DFT results

TASK gives C<sub>20</sub>H<sub>10</sub>N<sub>2</sub> (P-1, triclinic) (external pressure of 4 GPa) a hole effective mass (harmonic mean over directions) of 2.041 m₀. r2SCAN gives CsSrBi (P4/nmm, tetragonal) (external pressure of 3 GPa) a hole effective mass (harmonic mean over directions) of 0.783 m₀, a Voigt–Reuss–Hill shear modulus of 5.03 GPa, an E<sub>Hill</sub> of 14.18 GPa, a C11 of 39.72 GPa and a C12 of 17.25 GPa. TASK gives Li<sub>2</sub>BaSiO<sub>4</sub> (I-42m, tetragonal) (remark: doubtful) a hole effective mass (harmonic mean over directions) of 1.260 m₀. MS0 predicts that Sc3YSe3S3 (R3) has a hole effective mass (harmonic mean over directions) of 0.596 m₀. r2SCAN+D3(BJ) predicts that C7H3IN4 (P21) has a hole effective mass (harmonic mean over directions) of 1.870 m₀. PBEsol predicts that Sr<sub>2</sub>Al<sub>2</sub>O<sub>5</sub> (P4/mmm, tetragonal) (remark: doubtful) has a hole effective mass (harmonic mean over directions) of 0.946 m₀. r2SCAN+D3(BJ) predicts that C<sub>10</sub>H<sub>8</sub>N<sub>2</sub> (P2<sub>1</sub>/c, monoclinic) (remark: doubtful) has a hole effective mass (harmonic mean over directions) of 4.016 m₀. r2SCAN gives K<sub>2</sub>TeF<sub>2</sub>Cl<sub>4</sub> (I4/mmm, tetragonal) (remark: doubtful) a hole effective mass (harmonic mean over directions) of 1.601 m₀. r2SCAN gives Na<sub>2</sub>NiCl<sub>5</sub> (I4mm, tetragonal) (remark: doubtful) a hole effective mass (harmonic mean over directions) of 3.096 m₀. PBEsol+D3 predicts that PbZnTe<sub>2</sub> (P3m1, trigonal) has a hole effective mass (harmonic mean over directions) of 0.462 m₀. r2SCAN+D3(BJ) gives C<sub>14</sub>H<sub>12</sub>N<sub>2</sub>O<sub>4</sub> (P-1, triclinic) (external pressure of 6 GPa) (remark: doubtful: two programs disagree under rVV10) a hole effective mass (harmonic mean over directions) of 4.519 m₀. vdW-DF3-opt1 predicts that C<sub>5</sub>H<sub>4</sub>P<sub>2</sub>O<sub>3</sub>Te<sub>2</sub> (P-1, triclinic) has a hole effective mass (harmonic mean over directions) of 1.259 m₀. r2SCAN+D3(BJ) predicts that W<sub>3</sub>Se<sub>3</sub>S<sub>2</sub>Te (Cm, monoclinic) (+6.75% [100]/[010] shear strain) has a hole effective mass (harmonic mean over directions) of 0.796 m₀, a median photon energy of the optical transitions of 4.181 eV, a ΔE vs. the undeformed cell of 23.51 meV per atom and a shear stress of 5.410 GPa. r2SCAN predicts that ZnCd<sub>4</sub>S<sub>3</sub>Se<sub>2</sub> (R3m, rhombohedral) has a hole effective mass (harmonic mean over directions) of 0.388 m₀. HSE06+D3(BJ) predicts that C10H8Cl2F2N2Pt (P-1) (at 1.5 GPa) (remark: doubtful) has a hole effective mass (harmonic mean over directions) of 6.213 m₀. PBEsol predicts that Ca2Ge3O8 (C2/m) (remark: doubtful) has a hole effective mass (harmonic mean over directions) of 2.415 m₀. rev-vdW-DF2 predicts that WOBr<sub>4</sub> (I4, tetragonal) (-2.25% isotropic strain within the (001) plane) has a hole effective mass (harmonic mean over directions) of 0.642 m₀, a ΔE vs. the undeformed cell of 3.046 meV per atom and an avg. in-plane stress (+ = tension) of -0.805 GPa. PBEsol+D3 predicts that PF<sub>3</sub> (Ama2, orthorhombic) (-0.75% isotropic strain within the (100) plane) (remark: doubtful) has a hole effective mass (harmonic mean over directions) of 6.197 m₀. r2SCAN gives ZrSiO4 (Pmmm) a hole effective mass (harmonic mean over directions) of 2.418 m₀. LMBJ gives MgCdSnPbS<sub>4</sub> (I-4, tetragonal) a hole effective mass (harmonic mean over directions) of 0.964 m₀. r2SCAN predicts that IrAsS (Pmn21) has a hole effective mass (harmonic mean over directions) of 0.452 m₀ and a median photon energy of the optical transitions of 4.378 eV. r2SCAN+D3(BJ) gives SiSe2 (Ibam) (remark: doubtful: it relaxed to a cell whose proportions differ from the given one's by over 8%) a hole effective mass (harmonic mean over directions) of 1.301 m₀. PBEsol gives Pb2HgS2Cl2 (C2/m) (remark: doubtful) a hole effective mass (harmonic mean over directions) of 2.136 m₀. LDA predicts that CdAlNO (Pmc2<sub>1</sub>, orthorhombic) has a hole effective mass (harmonic mean over directions) of 1.024 m₀.